Computed values

HISS run on SnSiC2 (Cm) (remark: doubtful) finished: calculated band gap = 1.0 eV
HISS run on CrNi5 (Cmmm, No. 65) finished: magnetization M = 1.5 μB/atom
optB88-vdW run on Al2RuPd (Fm-3m, No. 225), with the lattice vectors of Hf2RuPd (remark: doubtful) finished: average Fermi velocity = 4.232 10⁵ m/s
GGA-PBEsol run on Cs2SnBr4I2 (I4/mmm, No. 139) finished: CBM effective mass = 0.28 m0